Computed values

At the r2SCAN on HSE06 geometries level, a complex of Be on the Si site and Sc on the Si site (BeSi–ScSi) in 4H-SiC (4H polytype, charge -2, spin 1/2, on the hexagonal site of Si and the quasi-cubic site of Si, about Cs symmetry, nucleus: C with 2 Si at 1.83 Å, 1 Be at 1.88 Å and 1 Sc at 2.11 Å, with the most spin) shows a net spin on the atom (in its Voronoi cell) of 0.585 electrons.

According to DD-PBE0 on HSE06 geometries, a complex of F on the O site and N on the O site (FO–NO) in polar orthorhombic HfO2 [Pca21] (charge +1, spin 1/2, on the O site with 3 Hf at a mean 2.10 Å and the O site with 3 Hf at a mean 2.10 Å, about C1 symmetry, nucleus: Hf with 6 O at 2.03 to 2.28 Å and 1 N at 2.20 Å, 2.2 Å from the atom with the most spin) (remark: the electron may be partly the host's own) has a net spin on the atom (in its Voronoi cell) of -0.006 electrons.